DFT results

| Formula | System | Functional | Remark | E(+3/+1) − EV, with EV of amorphous In₂O₃ [eV] |
|---|---|---|---|---|
| O vacancy with added H near the amorphous HfO₂/amorphous In₂O₃ interface | at a depth of 1.0 Å in amorphous HfO₂ from interface 1 | TASK | one site in one model; the passivant doesn't stay bonded at the defect; a nearby site is lower; a lower state of another sort isn't counted; its depth differs with its charge; the same calculation in HSE06 missed its lab check | 1.89 |